Calculated properties

1. bare W(110) surface, surface W atom (bonded to 10 W, and to Cl of the adsorbate; level with the adsorbate-free surface's top heavy atom; one of 4 alike) beside reacted AlCl3 (split into AlCl (on W) and 2 × Cl (on W)), surface concentration Γ = 0.88 nm⁻²: RPBE ΔSCF on r2SCAN+rVV10 geometries (remark: its lab check passed, but had no case like this; other products may be lower) BE(W 4f7/2) relative to the Fermi edge with single-line experimental calibration 31.25 eV, XPS chemical shift of W 4f7/2 from the substrate component -0.14 eV